Simulation summary

anti-ReO3-type sodium nitride
functional: WC
electronic density of states near the Fermi level (within about 0.4 eV): 0.660 states/eV per atom